DFT results

Compound  Space group  System  Method  Remark  Result
(010)-oriented monoclinic Cu2SiS3 surface  -  outermost layer S, subsurface CuSiS  r²SCAN  -  outer atoms move out from slab middle (S) 0.23 Å
KNaSmTaO5  P4/nmm  barium on the potassium site, growth conditions most conducive to defect formation  r²SCAN with HSE06 band edges  further charges may be stable  formation energy with Fermi level in mid gap -0.46 eV